First-principles data

Q: What does transition-state theory on optB88-vdW//r2SCAN+rVV10 give for the reaction [C7H17NO2Si]H* + Ru(EtCp)2 → [C7H17NO2Si]Ru(EtCp)* + EtCpH (Ru(EtCp)2 = bis(ethylcyclopentadienyl)ruthenium) at a full inhibitor layer of (3-aminopropyl)triethoxysilane (bound by APTES + H* → SiC7H18NO2* + C2H6O; 1.4 per nm²), less one molecule per cell, on amorphous SiO2 surface bearing 4.1 OH groups per nm² (A = 1.45 nm², P = 10 Pa) (remark: not checked against measurements; an unconfirmed saddle; one patch of a glass that a learned potential made; other bonds change too; the product can fall back, so it assumes a further step that takes 1 s; the separated products may be too high; the slab has a lower form; with estimated vibrations)?
A: The log10(net TOF / s⁻¹) at 150 °C, without competing reactions is -23.5, the log10(net TOF / s⁻¹) at 250 °C, without competing reactions is -18.4 and the log10(net TOF / s⁻¹) at 350 °C, without competing reactions is -17.1.